Ba5Al5Pb (space group P-6m2) by r2SCAN meta-GGA => Fermi velocity (RMS average) 4.86 10⁵ m/s